First-principles data

the reaction cyclo[CH2CH2CH2CH2CH2CH]* → cyclo[CH2CH2CH2CH2CHCH]* + H* on Si-terminated C49-TiSi2(021) (axes a < c < b)
functional: harmonic transition-state theory on RPBE//rev-vdW-DF2
log10 of the forward rate constant in s⁻¹ (200 °C): -0.4
log10 of the forward rate constant in s⁻¹ (300 °C): 2.0
log10 of the forward rate constant in s⁻¹ (400 °C): 3.7
log10 of the backward rate constant in s⁻¹ (300 °C, per site at unit coverages): 3.5

SiCl2CH3(ads) → SiClCH3(ads) + Cl(ads) on Ni-terminated δ-Ni2Si(100) (axes b < a < c)
functional: harmonic transition-state theory on optB88-vdW//rev-vdW-DF2
remark: the same calculation in rev-vdW-DF2 missed its lab check on barriers
log10 of the forward rate constant in s⁻¹ (200 °C): 9.9
log10 of the forward rate constant in s⁻¹ (300 °C): 10.3
log10 of the forward rate constant in s⁻¹ (400 °C): 10.6
log10 of the backward rate constant in s⁻¹ (300 °C, per site at unit coverages): 9.8

the reaction SiHCl3* → SiCl3* + H* on Si-terminated Mo3Si(110)
functional: harmonic transition-state theory on RPBE//rev-vdW-DF2
remark: the saddle is mainly another motion than the bond's breaking; the reactant is unbound in this method, so this means little
log10 of the forward rate constant in s⁻¹ (200 °C): 11.1
log10 of the forward rate constant in s⁻¹ (300 °C): 11.3
log10 of the forward rate constant in s⁻¹ (400 °C): 11.4

reaction Mo(N(CH3)2)3* → Mo(N(CH3)2)2* + N(CH3)2* on Mo(111)
functional: harmonic transition-state theory on RPBE//rev-vdW-DF2
log10 of the forward rate constant in s⁻¹ (200 °C): 13.0
log10 of the forward rate constant in s⁻¹ (300 °C): 13.0
log10 of the forward rate constant in s⁻¹ (400 °C): 13.0
log10 of the backward rate constant in s⁻¹ (300 °C, per site at unit coverages): 7.1

surface reaction Ta(NH2)Cl(ads) → Ta(HCl)(NH)(ads) on N-terminated ε-TaN(10-11)
functional: harmonic transition-state theory on optB88-vdW//rev-vdW-DF2
remark: the same calculation in rev-vdW-DF2 missed its lab check on barriers
log10 of the forward rate constant in s⁻¹ (200 °C): -16.5
log10 of the forward rate constant in s⁻¹ (300 °C): -11.1
log10 of the forward rate constant in s⁻¹ (400 °C): -7.4
log10 of the backward rate constant in s⁻¹ (300 °C): 8.1

Br loss from SiH3Br* to give SiH3* and Br* on the Si-terminated (210) facet of TiSi (axis convention b < c < a)
functional: harmonic transition-state theory on optB88-vdW//rev-vdW-DF2
remark: the same calculation in rev-vdW-DF2 missed its lab check on barriers; it probably has a faster way to split
log10 of the forward rate constant in s⁻¹ (200 °C): 12.5
log10 of the forward rate constant in s⁻¹ (300 °C): 12.5
log10 of the forward rate constant in s⁻¹ (400 °C): 12.5
log10 of the backward rate constant in s⁻¹ (300 °C, per site at unit coverages): 10.2
log10 of the reaction probability per collision from the gas (300 °C): 0.0

surface dissociation step N2H4(ad) → 2 NH2(ad) on rhodium(211)
functional: harmonic transition-state theory on r2SCAN+rVV10//rev-vdW-DF2
remark: the same calculation in rev-vdW-DF2 missed its lab check on barriers; the slab's lower magnetic state isn't used
log10 of the forward rate constant in s⁻¹ (200 °C): 9.4
log10 of the forward rate constant in s⁻¹ (300 °C): 10.2
log10 of the forward rate constant in s⁻¹ (400 °C): 10.7
log10 of the backward rate constant in s⁻¹ (300 °C, per site at unit coverages): -10.2
log10 of the reaction probability per collision from the gas (300 °C): 0.0

fragmentation of surface-bound MoO2(NH3) into surface-bound MoO2 and NH3 on the (001) face of beta-Mo2N terminated by molybdenum and nitrogen
functional: harmonic transition-state theory on r2SCAN+rVV10//rev-vdW-DF2
remark: the same calculation in rev-vdW-DF2 missed its lab check on barriers
log10 of the forward rate constant in s⁻¹ (200 °C): 5.8
log10 of the forward rate constant in s⁻¹ (300 °C): 7.1
log10 of the forward rate constant in s⁻¹ (400 °C): 7.9

dissociation of adsorbed Al(C2H5)Cl into Al(C2H5)* and Cl* on Al-terminated Al3Ta(110)
functional: harmonic transition-state theory on RPBE//rev-vdW-DF2
remark: no saddle was found on the path
log10 of the forward rate constant in s⁻¹ (200 °C): 9.3
log10 of the forward rate constant in s⁻¹ (300 °C): 10.1
log10 of the forward rate constant in s⁻¹ (400 °C): 10.7

*SiHF2 → *SiF2 + *H on the Co/Si-terminated CoSi(100) facet
functional: harmonic transition-state theory on optB88-vdW//rev-vdW-DF2
remark: the same calculation in rev-vdW-DF2 missed its lab check on barriers; a stray imaginary mode, so a lower structure may lie near; no saddle was found on the path
log10 of the forward rate constant in s⁻¹ (200 °C): 12.6
log10 of the forward rate constant in s⁻¹ (300 °C): 13.0
log10 of the forward rate constant in s⁻¹ (400 °C): 13.1
log10 of the backward rate constant in s⁻¹ (300 °C, per site at unit coverages): 12.9

reaction Ru(Me-amd)2(CO)2* → Ru(Me-amd)2(CO)* + CO* on Ru(10-15), Me-amd: N,N'-dimethylacetamidinate
functional: harmonic transition-state theory on optB88-vdW//rev-vdW-DF2
remark: the same calculation in rev-vdW-DF2 missed its lab check on barriers; DFT didn't follow the whole path
log10 of the forward rate constant in s⁻¹ (200 °C): 7.8
log10 of the forward rate constant in s⁻¹ (300 °C): 8.7
log10 of the forward rate constant in s⁻¹ (400 °C): 9.3
log10 of the backward rate constant in s⁻¹ (300 °C, per site at unit coverages): -2.5
log10 of the reaction probability per collision from the gas (300 °C): 0.0

TiF* dissociation to Ti* + F* at the Si/Ti-terminated Ti5Si3(0001) surface
functional: harmonic transition-state theory on RPBE//rev-vdW-DF2
remark: its magnetic state may differ from rev-vdW-DF2's
log10 of the forward rate constant in s⁻¹ (200 °C): 5.4
log10 of the forward rate constant in s⁻¹ (300 °C): 6.7
log10 of the forward rate constant in s⁻¹ (400 °C): 7.6

dissociation step Zn(C5H7O2)* → Zn* + C5H7O2* (C5H7O2 = acetylacetonate) on Co(0001), acac: acetylacetonate
functional: harmonic transition-state theory on optB88-vdW//rev-vdW-DF2
remark: the same calculation in rev-vdW-DF2 missed its lab check on barriers; the saddle is mainly another motion than the bond's breaking
log10 of the forward rate constant in s⁻¹ (200 °C): 7.3
log10 of the forward rate constant in s⁻¹ (300 °C): 8.1
log10 of the forward rate constant in s⁻¹ (400 °C): 8.6
log10 of the backward rate constant in s⁻¹ (300 °C, per site at unit coverages): 9.0

AlH2(N(CH3)2)* → AlH(N(CH3)2)* + H* on Al/Ni-terminated NiAl(110)
functional: harmonic transition-state theory on RPBE//rev-vdW-DF2
log10 of the forward rate constant in s⁻¹ (200 °C): 12.6
log10 of the forward rate constant in s⁻¹ (300 °C): 12.8
log10 of the forward rate constant in s⁻¹ (400 °C): 12.9
log10 of the backward rate constant in s⁻¹ (300 °C, per site at unit coverages): 11.7
log10 of the reaction probability per collision from the gas (300 °C): 0.0

elementary step CCHCHCHCCC* → CCHCHCHC* + C2* on CoAl(110) with mixed Al/Co termination
functional: harmonic transition-state theory on optB88-vdW//rev-vdW-DF2
remark: the same calculation in rev-vdW-DF2 missed its lab check on barriers
log10 of the forward rate constant in s⁻¹ (200 °C): 9.6
log10 of the forward rate constant in s⁻¹ (300 °C): 10.2
log10 of the forward rate constant in s⁻¹ (400 °C): 10.6

decomposition Si2Cl6* → SiCl2SiCl3* + Cl* over Si-terminated PtSi(011), indexed with b < a < c
functional: harmonic transition-state theory on r2SCAN+rVV10//rev-vdW-DF2
remark: the same calculation in rev-vdW-DF2 missed its lab check on barriers
log10 of the forward rate constant in s⁻¹ (200 °C): 8.3
log10 of the forward rate constant in s⁻¹ (300 °C): 9.0
log10 of the forward rate constant in s⁻¹ (400 °C): 9.5
log10 of the backward rate constant in s⁻¹ (300 °C, per site at unit coverages): -6.8
log10 of the reaction probability per collision from the gas (300 °C): -3.3

bond scission of adsorbed SiCl3CH3 that gives SiCl2CH3* and Cl* on copper (111)
functional: harmonic transition-state theory on r2SCAN+rVV10//rev-vdW-DF2
remark: the same calculation in rev-vdW-DF2 missed its lab check on barriers
log10 of the forward rate constant in s⁻¹ (200 °C): 4.3
log10 of the forward rate constant in s⁻¹ (300 °C): 5.8
log10 of the forward rate constant in s⁻¹ (400 °C): 6.8
log10 of the backward rate constant in s⁻¹ (300 °C, per site at unit coverages): -2.0
log10 of the reaction probability per collision from the gas (300 °C): -5.9

*C2H5 → *C2H4 + *H on the Al/Rh-terminated RhAl(110) facet
functional: harmonic transition-state theory on optB88-vdW//rev-vdW-DF2
remark: the same calculation in rev-vdW-DF2 missed its lab check on barriers
log10 of the forward rate constant in s⁻¹ (200 °C): 6.9
log10 of the forward rate constant in s⁻¹ (300 °C): 7.8
log10 of the forward rate constant in s⁻¹ (400 °C): 8.5
log10 of the backward rate constant in s⁻¹ (300 °C, per site at unit coverages): 3.8

reaction Al(CH3CH(CH2)CH3)3* → Al(CH3CH(CH2)CH3)2* + CH3CH(CH2)CH3* on Al-terminated θ-CuAl2(001) precovered with 1.6 CH3CH(CH2)CH3 per nm², periodic surface cell of 1.83 square nanometres
functional: harmonic transition-state theory on optB88-vdW//rev-vdW-DF2
remark: the same calculation in rev-vdW-DF2 missed its lab check on clean surfaces' barriers; the layer rearranges into a lower form than its reference; an adsorbed state may be short-lived; it may split as it lands; counts from the reactant's rearranged layer; the top may be too high, as its layer is in a higher form than the reactant's; no saddle, as the path falls straight to the products; may be too fast, as any rise to the separated fragments isn't counted
log10 of the forward rate constant in s⁻¹ (200 °C): 9.4
log10 of the forward rate constant in s⁻¹ (300 °C): 9.9
log10 of the forward rate constant in s⁻¹ (400 °C): 10.2

fragmentation of surface-bound SiIN(CH3)2 into N(CH3)2 and SiI adsorbates on ZrSi2(021) (Si as the terminating layer, unit cell edges c < a < b)
functional: harmonic transition-state theory on r2SCAN+rVV10//rev-vdW-DF2
remark: the same calculation in rev-vdW-DF2 missed its lab check on barriers
log10 of the forward rate constant in s⁻¹ (200 °C): 6.7
log10 of the forward rate constant in s⁻¹ (300 °C): 7.6
log10 of the forward rate constant in s⁻¹ (400 °C): 8.2
log10 of the backward rate constant in s⁻¹ (300 °C, per site at unit coverages): 2.1

the reaction SiClI2* → SiI2* + Cl* on Si-terminated NbSi2(10-12)
functional: harmonic transition-state theory on r2SCAN+rVV10//rev-vdW-DF2
remark: the same calculation in rev-vdW-DF2 missed its lab check on barriers
log10 of the forward rate constant in s⁻¹ (200 °C): 8.7
log10 of the forward rate constant in s⁻¹ (300 °C): 9.4
log10 of the forward rate constant in s⁻¹ (400 °C): 9.9

bond scission in SiBr2Cl* yielding SiBr2* + Cl* on hexagonal MoSi2(10-11) terminated by Si atoms
functional: harmonic transition-state theory on optB88-vdW//rev-vdW-DF2
remark: the same calculation in rev-vdW-DF2 missed its lab check on barriers; the surface itself rearranges
log10 of the forward rate constant in s⁻¹ (200 °C): 9.4
log10 of the forward rate constant in s⁻¹ (300 °C): 10.0
log10 of the forward rate constant in s⁻¹ (400 °C): 10.4
log10 of the backward rate constant in s⁻¹ (300 °C, per site at unit coverages): 3.0

reaction Co(Cp)* → Co(cyclo[CCHCHCHCH])* + H* on Si-terminated CoSi2(111)
functional: harmonic transition-state theory on r2SCAN+rVV10//rev-vdW-DF2
remark: the same calculation in rev-vdW-DF2 missed its lab check on barriers
log10 of the forward rate constant in s⁻¹ (200 °C): -6.1
log10 of the forward rate constant in s⁻¹ (300 °C): -2.8
log10 of the forward rate constant in s⁻¹ (400 °C): -0.5
log10 of the backward rate constant in s⁻¹ (300 °C, per site at unit coverages): 0.6

the reaction (Cp)* → cyclo[CCHCHCHCH]* + H* on Al-terminated RuAl(100)
functional: harmonic transition-state theory on RPBE//rev-vdW-DF2
log10 of the forward rate constant in s⁻¹ (200 °C): -3.6
log10 of the forward rate constant in s⁻¹ (300 °C): -0.8
log10 of the forward rate constant in s⁻¹ (400 °C): 1.1
log10 of the backward rate constant in s⁻¹ (300 °C, per site at unit coverages): 2.6

reaction Ru(tmm)(CO)* → Ru(tmm)* + CO* on Ru/Si-terminated CsCl-type RuSi(110), tmm: trimethylenemethane
functional: harmonic transition-state theory on optB88-vdW//rev-vdW-DF2
remark: the same calculation in rev-vdW-DF2 missed its lab check on barriers
log10 of the forward rate constant in s⁻¹ (200 °C): 7.4
log10 of the forward rate constant in s⁻¹ (300 °C): 8.3
log10 of the forward rate constant in s⁻¹ (400 °C): 9.0
log10 of the backward rate constant in s⁻¹ (300 °C, per site at unit coverages): 10.5

surface reaction C2(ad) → 2 C(ad) on the (Al,Ir)-terminated IrAl(110) slab
functional: harmonic transition-state theory on r2SCAN+rVV10//rev-vdW-DF2
remark: the same calculation in rev-vdW-DF2 missed its lab check on barriers; the surface itself rearranges; only an estimate, as no saddle converged
log10 of the forward rate constant in s⁻¹ (200 °C): -13.6
log10 of the forward rate constant in s⁻¹ (300 °C): -9.0
log10 of the forward rate constant in s⁻¹ (400 °C): -5.7
log10 of the backward rate constant in s⁻¹ (300 °C, per site at unit coverages): 3.1

*SiH2Cl → *SiH2 + *Cl on the Ni/Si-terminated NiSi(111) facet
functional: harmonic transition-state theory on rev-vdW-DF2
remark: this method missed its lab check on barriers
log10 of the forward rate constant in s⁻¹ (200 °C): 8.7
log10 of the forward rate constant in s⁻¹ (300 °C): 9.3
log10 of the forward rate constant in s⁻¹ (400 °C): 9.8
log10 of the backward rate constant in s⁻¹ (300 °C, per site at unit coverages): 5.2

transfer of one CH3CH(CH2)CH3 ligand from adsorbed Al(CH3CH(CH2)CH3)2I to the Al/Sc-terminated Al3Sc(111) surface to leave adsorbed Al(CH3CH(CH2)CH3)I
functional: harmonic transition-state theory on r2SCAN+rVV10//rev-vdW-DF2
remark: the same calculation in rev-vdW-DF2 missed its lab check on barriers; an adsorbate has partly split
log10 of the forward rate constant in s⁻¹ (200 °C): 4.7
log10 of the forward rate constant in s⁻¹ (300 °C): 6.1
log10 of the forward rate constant in s⁻¹ (400 °C): 7.0

elementary step N2H4* + Cl* → NH2NH* + HCl* on Ir(111)
functional: harmonic transition-state theory on r2SCAN+rVV10//rev-vdW-DF2
remark: the same calculation in rev-vdW-DF2 missed its lab check on barriers; a lower minimum lies just before the saddle
log10 of the forward rate constant in s⁻¹ (200 °C, per site at unit coverages): 0.6
log10 of the forward rate constant in s⁻¹ (300 °C, per site at unit coverages): 3.0
log10 of the forward rate constant in s⁻¹ (400 °C, per site at unit coverages): 4.7

reaction N(CH3)2* + HI* → HN(CH3)2* + I* on W(110)
functional: harmonic transition-state theory on RPBE//rev-vdW-DF2
log10 of the forward rate constant in s⁻¹ (200 °C, per site at unit coverages): 8.9
log10 of the forward rate constant in s⁻¹ (300 °C, per site at unit coverages): 9.7
log10 of the forward rate constant in s⁻¹ (400 °C, per site at unit coverages): 10.2
log10 of the backward rate constant in s⁻¹ (300 °C, per site at unit coverages): -4.7

reaction Al(CH3CH(CH2)CH3)2* + Ti(N(CH3)2)2Cl2* → Al(CH3CH(CH2)CH3)2Cl* + Ti(N(CH3)2)2Cl* on Al-terminated γ-TiAl(110)
functional: harmonic transition-state theory on r2SCAN+rVV10//rev-vdW-DF2
remark: the same calculation in rev-vdW-DF2 missed its lab check on barriers; the slab's lower magnetic state isn't used
log10 of the forward rate constant in s⁻¹ (200 °C, per site at unit coverages): 6.8
log10 of the forward rate constant in s⁻¹ (300 °C, per site at unit coverages): 7.9
log10 of the forward rate constant in s⁻¹ (400 °C, per site at unit coverages): 8.7
log10 of the backward rate constant in s⁻¹ (300 °C, per site at unit coverages): 7.3

the reaction Ta(N(CH3)2)* → Ta(CH3NCH2)* + H* on Si-terminated TaSi2(10-12)
functional: harmonic transition-state theory on rev-vdW-DF2
remark: this method missed its lab check on barriers; the barrier may be too low, as DFT didn't follow the whole path
log10 of the forward rate constant in s⁻¹ (200 °C): 3.2
log10 of the forward rate constant in s⁻¹ (300 °C): 4.8
log10 of the forward rate constant in s⁻¹ (400 °C): 6.0
log10 of the backward rate constant in s⁻¹ (300 °C, per site at unit coverages): 6.0